At the DFT (r2SCAN) level, a neutral Si vacancy (next to 2 C) in Ge3Si4C3 (Cm) (30-atom cell) (remark: doubtful: the result may have an error that comes from the set-up or the analysis) shows a mean outward shift of the defect site's first shell of neighbours of 0.095 Å.